formula & system & method & remark & result \\
\hline
the aqueous cleavage of the Si-N bond of Si(NH2)2(OH)-NHSiH3 (a cluster model of silicon nitride) by water (helped by H3PO4) & 3 further explicit waters, etchant at 1 mol/L, associative path & LC-ωPBE-D3(BJ)/SMD//B3LYP-D4 & this method missed its lab check & free energy of the H-transfer transition state TS4 relative to the isolated reactants at 25 °C -47.7 kJ/mol; Gibbs free energy of the fourth intermediate (adduct) relative to the separated reactants at 25 °C -61.4 kJ/mol; Gibbs energy at 25 °C of the fifth transition state, in which the silicon–oxygen bond breaks, measured from the separate reactants -22.6 kJ/mol; Gibbs free energy of the fifth intermediate (adduct) relative to the separated reactants at 25 °C -56.5 kJ/mol; relative Gibbs energy of adduct IM6 at 25 °C (separated reactants = 0) -24.9 kJ/mol; Gibbs free energy of intermediate 7 (adduct) relative to the separated reactants at 25 °C -40.8 kJ/mol \\
aqueous cleavage of the Sb-O bond of Sb(OH)2-OSb(OH)2 (a cluster model of the native oxide of a III-V compound of Sb) by water & associative mechanism, in pure water, 3 extra water molecules treated explicitly & LC-ωPBE-D3(BJ)/SMD//B3LYP-D4 & this method missed its lab check; no saddle was found, so a constrained structure stands in for it & relative Gibbs energy of TS4 (Sb-O bond breaking, 25 °C, separated reactants set to zero) 26.4 kJ/mol \\
the aqueous cleavage of the Si-O bond of SiF3-OSi(OH)2F (a cluster model of SiO2) by OH⁻ & 3 further explicit waters, etchant at 1 mol/L, associative path & r²SCAN-D4/SMD//B3LYP-D4 & this method missed its lab check & Gibbs energy of the fourth transition state relative to the separated reactants (Si-O breaks and 3 H transfers, 25 °C) -36.7 kJ/mol; ΔGPC relative to isolated reactants (T = 25 °C) -89.5 kJ/mol \\
HF2⁻ attack on a NbO(OH)2-ONbO(OH)2 cluster representing Nb2O5 with Nb–O bond rupture in aqueous medium & 3 additional explicit waters, etchant concentration 1 mol/L, via initial coordination of the entering group to the metal & r²SCAN-D4/SMD//B3LYP-D4 & this method missed its lab check; includes the metal's uptake of water; the metal may hold too few waters; forms with a further bridge, which can be much lower, were left out & relative Gibbs energy of TS4 (Nb-O bond breaking, 25 °C, separated reactants set to zero) -50.9 kJ/mol; ΔGPC relative to isolated reactants (T = 25 °C) -52.3 kJ/mol \\
cleavage of the Si–O bond of the borosilicate glass model cluster SiF3-OB(OH)3⁻ by aqueous HF & explicit solvation by 3 further H2O, 1 mol dm⁻³ etchant, by an associative mechanism & LC-ωPBE-D3(BJ)/SMD//B3LYP-D4 & this method missed its lab check; in ωB97M-V/SMD it lies below a neighboring minimum, so is no barrier from that side & free energy of the H-transfer transition state TS4 relative to the isolated reactants at 25 °C -22.2 kJ/mol \\
OH⁻ attack on a SiF3-OSiH3 cluster representing SiO2 with Si–O bond rupture in aqueous medium & explicit solvation by 3 further H2O, 1 mol dm⁻³ etchant, by an associative mechanism & LC-ωPBE-D3(BJ)/SMD//B3LYP-D4 & this method missed its lab check & relative Gibbs energy of TS4 (Si-O bond breaking, 25 °C, separated reactants set to zero) -23.9 kJ/mol; ΔGPC relative to isolated reactants (T = 25 °C) -63.9 kJ/mol \\
Si–N bond-breaking reaction between NH2O⁻ and a cluster mimicking silicon nitride (SiF3-NHSiH3) under aqueous conditions & explicit solvation by 3 further H2O, 1 mol dm⁻³ etchant, by an associative mechanism & PBE0-D3(BJ)/SMD//B3LYP-D4 & this method missed its lab check; in ωB97M-V/SMD it lies below a neighboring minimum, so is no barrier from that side & free energy of the H-transfer transition state TS4 relative to the isolated reactants at 25 °C -28.4 kJ/mol; TS5 Gibbs free energy w.r.t. reactants at infinite separation (H transfer, 25 °C) -47.0 kJ/mol \\
HF-induced splitting of the Si–N bond in a water-solvated silicon nitride cluster (Si(NH2)2(OH)-NHSiH3) & explicit solvation by 3 further H2O, 1 mol dm⁻³ etchant, by an associative mechanism & ωB97M-V/C-PCM//B3LYP-D4 & this method missed its lab check & free energy of the fourth transition state (forming the Si–F bond) with respect to the isolated reactants at 25 °C -4.7 kJ/mol; Gibbs free energy of the fourth intermediate (adduct) relative to the separated reactants at 25 °C -59.0 kJ/mol; Gibbs free energy of the fifth intermediate (adduct) relative to the separated reactants at 25 °C -7.0 kJ/mol; Gibbs energy of the sixth transition state relative to the separated reactants (H transfer, 25 °C) 1.7 kJ/mol; relative Gibbs energy of adduct IM6 at 25 °C (separated reactants = 0) 4.7 kJ/mol; ΔGPC relative to isolated reactants (T = 25 °C) -84.6 kJ/mol \\
Si–N bond cleavage by H2O, aided by H2PO4⁻(aq), in the Si(NH2)3-NH2 cluster model of silicon nitride & explicit solvation by 3 further H2O, 1 mol dm⁻³ etchant, by an associative mechanism & ωB97M-V/C-PCM//B3LYP-D4 & this method missed its lab check; in ωB97M-V/SMD it lies below a neighboring minimum, so is no barrier from that side & free energy of the H-transfer transition state TS4 relative to the isolated reactants at 25 °C 18.6 kJ/mol; free energy at 25 °C of the 5th transition state, with 2 H transfers, taking the separated reactants as zero 14.0 kJ/mol \\
Si-Si bond cleavage in SiHF2-SiH3 (a cluster model of silicon) by F⁻ in aqueous solution & explicit solvation by 3 further H2O, 1 mol dm⁻³ etchant, by an associative mechanism & PBE0-D3(BJ)/SMD//B3LYP-D4 & this method missed its lab check; in ωB97M-V/SMD it lies below a neighboring minimum, so is no barrier from that side & fourth transition-state free energy with respect to infinitely separated reactants (2 hydrogen transfers, 25 °C) 27.6 kJ/mol \\
cleavage of the Si-N bond in SiF3-NHSiH3 (Si3N4 cluster model) by aqueous HF in the presence of H3PO4 & microsolvated by 3 additional H2O, c(preassociated etchant) = 1 mol/L, associative path & LC-ωPBE-D3(BJ)/SMD//B3LYP-D4 & this method missed its lab check; no saddle was found, so a constrained structure stands in for it & relative Gibbs energy of TS4 (Si-N bond breaking, 25 °C, separated reactants set to zero) -6.5 kJ/mol \\
the aqueous cleavage of the Si-N bond of Si(NH2)3-N(CH3)SiH3 (a cluster model of SiCN) by OH⁻ & 3 further explicit waters, etchant at 1 mol/L, associative path & ωB97M-V/C-PCM//B3LYP-D4 & this method missed its lab check & Gibbs energy of the fourth transition state relative to the separated reactants (Si-N breaks and 2 H transfers, 25 °C) 88.1 kJ/mol; ΔGPC relative to isolated reactants (T = 25 °C) -24.2 kJ/mol \\
HF-induced splitting of the Si–N bond in a water-solvated silicon nitride cluster (SiF3-NH2) & explicit solvation by 3 further H2O, 1 mol dm⁻³ etchant, by an associative mechanism & DLPNO-CCSD(T)/CBS//B3LYP-D4 plus ωB97M-V/SMD solvation & this method missed its lab check & Gibbs energy of the fourth transition state relative to the separated reactants (Si-N breaks and 3 H transfers, 25 °C) 3.9 kJ/mol; ΔGPC relative to isolated reactants (T = 25 °C) -92.4 kJ/mol \\
HF2⁻ attack on a Si(OH)F2-OSiH3 cluster representing SiO2 with Si–O bond rupture in aqueous medium & explicit solvation by 3 further H2O, 1 mol dm⁻³ etchant, by an associative mechanism & ωB97M-V/SMD//B3LYP-D4 & this method missed its lab check & relative Gibbs energy of TS4 (Si-O bond breaking, 25 °C, separated reactants set to zero) 0.0 kJ/mol; ΔGPC relative to isolated reactants (T = 25 °C) -19.0 kJ/mol \\
acid attack by aqueous H3O⁺ that hydrolyzes the Si-N bond of the Si oxynitride model cluster Si(OSiH3)2(NH2)-NHSiH3 & explicit solvation by 3 further H2O, 1 mol dm⁻³ etchant, by an associative mechanism & PBE0-D3(BJ)/SMD//B3LYP-D4 & this method missed its lab check & relative Gibbs energy of TS4 (Si-N bond breaking, 25 °C, separated reactants set to zero) -10.8 kJ/mol; ΔGPC relative to isolated reactants (T = 25 °C) -47.6 kJ/mol \\
breaking of the silicon-silicon bond in Si(OH)F2-SiH3 (a molecular model of silicon) by the HF2⁻ ion in water & explicit solvation by 3 further H2O, 1 mol dm⁻³ etchant, by an associative mechanism & LC-ωPBE-D3(BJ)/SMD//B3LYP-D4 & this method missed its lab check; in ωB97M-V/SMD it lies below a neighboring minimum, so is no barrier from that side & free energy of the H-transfer transition state TS4 relative to the isolated reactants at 25 °C 48.6 kJ/mol; free energy at 25 °C of the 5th transition state, with 2 H transfers, taking the separated reactants as zero 46.9 kJ/mol \\
HF2⁻ attack on a SiF3-OSi(OH)3 cluster representing SiO2 with Si–O bond rupture in aqueous medium & explicit solvation by 3 further H2O, 1 mol dm⁻³ etchant, by an associative mechanism & r²SCAN-D4/SMD//B3LYP-D4 & this method missed its lab check & relative Gibbs energy of TS4 (Si-O bond breaking, 25 °C, separated reactants set to zero) -29.9 kJ/mol; ΔGPC relative to isolated reactants (T = 25 °C) -57.4 kJ/mol \\
the aqueous cleavage of the Si-O bond of Si(OH)3-OGa(OH)2(H2O) (a cluster model of a silicate of Ga) by HF with H3O⁺ & 3 further explicit waters, etchant at 1 mol/L, its parts already together, associative path & ωB97M-V/C-PCM//B3LYP-D4 & this method missed its lab check; in ωB97M-V/SMD it lies below a neighboring minimum, so is no barrier from that side; includes the metal's uptake of water; the metal may hold too few waters; forms with a further bridge, which can be much lower, were left out & free energy of the H-transfer transition state TS4 relative to the isolated reactants at 25 °C -2.4 kJ/mol \\
the aqueous cleavage of the Si-N bond of Si(NH2)2F-NHSiH3 (a cluster model of silicon nitride) by water & 3 further explicit waters, in pure water, associative path & PBE0-D3(BJ)/SMD//B3LYP-D4 & this method missed its lab check; in ωB97M-V/SMD it lies below a neighboring minimum, so is no barrier from that side & free energy of the H-transfer transition state TS4 relative to the isolated reactants at 25 °C 16.3 kJ/mol \\
cleavage of the Ge–Si bond by aqueous F⁻ in the Ge(SiH3)F2-SiH3 cluster model of SiGe & explicit solvation by 3 further H2O, 1 mol dm⁻³ etchant, by an associative mechanism & ωB97M-V/C-PCM//B3LYP-D4 & this method missed its lab check; in ωB97M-V/SMD it lies below a neighboring minimum, so is no barrier from that side & free energy of the H-transfer transition state TS4 relative to the isolated reactants at 25 °C 115.4 kJ/mol \\
aqueous-phase rupture of the Si–O linkage by the HF2⁻ ion in tin silicate modeled as the cluster Si(OH)3-OSn(OH)3 & explicit solvation by 3 further H2O, 1 mol dm⁻³ etchant, by an associative mechanism & ωB97M-V/SMD//B3LYP-D4 & this method missed its lab check; includes the metal's uptake of water; the metal may hold too few waters; forms with a further bridge, which can be much lower, were left out & free energy of the fourth transition state (Si–O bond breaking with hydrogen transfer) with respect to the isolated reactants at 25 °C -23.6 kJ/mol; ΔGPC relative to isolated reactants (T = 25 °C) -56.1 kJ/mol \\
the aqueous cleavage of the Si-N bond of Si(NH2)2F-NHSiH3 (a cluster model of silicon nitride) by F⁻ & 2 further explicit waters, etchant at 1 mol/L, associative path & LC-ωPBE-D3(BJ)/SMD//B3LYP-D4 & this method missed its lab check; in ωB97M-V/SMD it lies below a neighboring minimum, so is no barrier from that side & free energy of the H-transfer transition state TS4 relative to the isolated reactants at 25 °C 54.0 kJ/mol \\
the aqueous cleavage of the Si-O bond of SiF3-OSiH3 (a cluster model of SiO2) by HF with H3PO4 & 3 further explicit waters, etchant at 1 mol/L, its parts already together, associative path & r²SCAN-D4/SMD//B3LYP-D4 & this method missed its lab check & free energy of the fourth transition state (Si–O bond breaking with hydrogen transfer) with respect to the isolated reactants at 25 °C 22.7 kJ/mol; ΔGPC relative to isolated reactants (T = 25 °C) 10.5 kJ/mol \\
water attack on SiF3-OH with Si–O bond rupture under aqueous conditions & associative mechanism, in pure water, 3 extra water molecules treated explicitly & LC-ωPBE-D3(BJ)/SMD//B3LYP-D4 & this method missed its lab check & relative Gibbs energy of TS4 (Si-O bond breaking, 25 °C, separated reactants set to zero) 25.3 kJ/mol; ΔGPC relative to isolated reactants (T = 25 °C) 1.9 kJ/mol \\
aqueous Ge-Sn oxidation by CH3CO3H (GeSn cluster model: GeF3-SnH3) & 3 additional explicit water molecules, 1 M etchant, stepwise oxidation & r²SCAN-D4/SMD//B3LYP-D4 & this method missed its lab check & Gibbs energy of the fourth transition state relative to the separated reactants (Sn-O forms and Sn-O breaks, 25 °C) 29.2 kJ/mol; Gibbs energy of the fourth intermediate relative to the separated reactants (with the bond broken and nothing in its place, 25 °C) 26.3 kJ/mol; Gibbs energy of the fifth transition state relative to the separated reactants (Ge-O forms and O-O breaks, 25 °C) 50.4 kJ/mol; ΔGPC relative to isolated reactants (T = 25 °C) -372.8 kJ/mol \\
the aqueous cleavage of the Si-O bond of SiF3-OSi(OH)3 (a cluster model of SiO2) by HF with HCl & 3 further explicit waters, etchant at 1 mol/L, its parts already together, associative path & ωB97M-V/SMD//B3LYP-D4 & this method missed its lab check & relative Gibbs energy of TS4 (Si-O bond breaking, 25 °C, separated reactants set to zero) 20.0 kJ/mol; ΔGPC relative to isolated reactants (T = 25 °C) 16.0 kJ/mol \\
silicon nitride Si-N scission by HF2⁻ with NH4⁺ (aqueous, cluster model SiF3-N(SiH3)2) & microsolvated by 3 additional H2O, c(preassociated etchant) = 1 mol/L, associative path & r²SCAN-D4/SMD//B3LYP-D4 & this method missed its lab check & relative Gibbs energy of TS4 (Si-N bond breaking, 25 °C, separated reactants set to zero) -51.1 kJ/mol; ΔGPC relative to isolated reactants (T = 25 °C) -74.0 kJ/mol \\
Si–N bond-breaking reaction between HF2⁻ and a cluster mimicking silicon nitride (Si(NH2)(OH)2-N(SiH3)2) under aqueous conditions & explicit solvation by 3 further H2O, 1 mol dm⁻³ etchant, by an associative mechanism & LC-ωPBE-D3(BJ)/SMD//B3LYP-D4 & this method missed its lab check & relative Gibbs energy of TS4 (Si-N bond breaking, 25 °C, separated reactants set to zero) 46.9 kJ/mol; ΔGPC relative to isolated reactants (T = 25 °C) -42.4 kJ/mol \\
H3O⁺-assisted hydrolytic cleavage of the Si–O linkage of SiF3-OGe(OH)3 (a molecular model of SiGe oxide) in water & explicit solvation by 3 further H2O, 1 mol dm⁻³ etchant, by an associative mechanism & PBE0-D3(BJ)/SMD//B3LYP-D4 & this method missed its lab check; probably too high, as the hydronium must stay beside the bond & relative Gibbs energy of TS4 (Si-O bond breaking, 25 °C, separated reactants set to zero) 60.6 kJ/mol; ΔGPC relative to isolated reactants (T = 25 °C) 45.1 kJ/mol \\
Si–Si bond cleavage by water in the presence of aqueous ethylenediamine in the Si model cluster Si(OH)3-SiH3 & explicit solvation by 3 further H2O, 1 mol dm⁻³ etchant, by an associative mechanism & LC-ωPBE-D3(BJ)/SMD//B3LYP-D4 & this method missed its lab check & free energy of the H-transfer transition state TS4 relative to the isolated reactants at 25 °C 17.7 kJ/mol; ΔGPC relative to isolated reactants (T = 25 °C) -104.1 kJ/mol \\
reaction of SiF3-NHSiH3 (SiN cluster model) with liquid water to break the Si-N bond & associative mechanism, in pure water, 3 extra water molecules treated explicitly & LC-ωPBE-D3(BJ)/SMD//B3LYP-D4 & this method missed its lab check; no saddle was found, so a constrained structure stands in for it & relative Gibbs energy of TS4 (Si-N bond breaking, 25 °C, separated reactants set to zero) -3.0 kJ/mol \\
the aqueous cleavage of the Si-N bond of Si(NH2)(OH)2-N(SiH3)2 (a cluster model of silicon nitride) by OH⁻ & 3 further explicit waters, etchant at 1 mol/L, associative path & r²SCAN-D4/SMD//B3LYP-D4 & this method missed its lab check & relative Gibbs energy of TS4 (Si-N bond breaking, 25 °C, separated reactants set to zero) 32.1 kJ/mol; ΔGPC relative to isolated reactants (T = 25 °C) -33.7 kJ/mol \\